Computed values

Q: What does optB88-vdW give for the (110) face of Ag$_{4}$Se$_{5}$Te (I4/m) (film thickness 6.2 Å)?
A: The density of states within about 0.2 eV of the Fermi level is 0.623 states/eV per atom.

Q: What does DFT-PBEsol give for a (10$\bar{1}$0)-oriented film of AsSn (~10 Å thick, outermost As replaced by P)?
A: The density of states within about 0.2 eV of the Fermi level is 0.451 states/eV per atom.

Q: What does DFT-PBEsol give for the (100) surface of SrCa2Zn2 (I4/mmm) (7.4 Å film)?
A: The density of states within about 0.2 eV of the Fermi level is 0.814 states/eV per atom.

Task: estimate the HSE12s+SOC result for a (110)-oriented film of Al$_{5}$RhRu$_{4}$ (t$_{film}$ ≈ 9 Å, surface ∥ parent {310}_cubic, outermost Al → In).
Answer: density of states within about 0.2 eV of the Fermi level 0.435 states/eV per atom

Q: What does DFT-PBEsol give for the (0001) face of Ni$_{2}$Rh$_{7}$ (P$\bar{3}$1m) (film thickness 12.8 Å)?
A: The density of states within about 0.2 eV of the Fermi level is 1.638 states/eV per atom, the spin polarisation near the Fermi level is -6.56 % and the largest spin moment on one atom is 0.618 μB.

Task: estimate the DFT (r2SCAN) result for a (110) film of La8PtAu2 (about 10 Å thick (on the ordered crystal's own axes)).
Answer: density of states within about 0.2 eV of the Fermi level 1.214 states/eV per atom

Task: estimate the HSEsol result for a (100)-oriented film of Fe$_{3}$Ir$_{8}$ (t$_{film}$ ≈ 8 Å, surface ∥ parent {510}_cubic, outermost Ir → Rh).
Answer: density of states within about 0.2 eV of the Fermi level 0.516 states/eV per atom, spin polarisation near the Fermi level 0.37 % and largest spin moment on one atom 3.618 μB

Q: What does r²SCAN+rVV10 give for the (11$\bar{2}$0) face of CGe$_{4}$Sn$_{3}$ (P3m1) (film thickness 4.0 Å)?
A: The density of states within about 0.2 eV of the Fermi level is 0.455 states/eV per atom.

Q: What does DFT (LDA) give for the (100) surface of ZrTiSi2 (Pmn21) (7.4 Å film)?
A: The density of states within about 0.2 eV of the Fermi level is 0.623 states/eV per atom.

Q: What does WC give for the (11$\bar{2}$0) face of GaNiV (P6$_{3}$/mmc) (film thickness 8.2 Å)?
A: The density of states within about 0.2 eV of the Fermi level is 0.837 states/eV per atom.

Task: estimate the WC result for the (100) face of InPdZr$_{6}$ (I4/mmm) (film thickness 6.6 Å).
Answer: density of states within about 0.2 eV of the Fermi level 1.607 states/eV per atom

Task: estimate the hybrid DFT (HSE06) result for the (110) face of CoIn$_{2}$Sc$_{3}$ (P4/mmm) (film thickness 9.0 Å).
Answer: density of states within about 0.2 eV of the Fermi level 0.418 states/eV per atom, spin polarisation near the Fermi level -24.83 % and largest spin moment on one atom 1.795 μB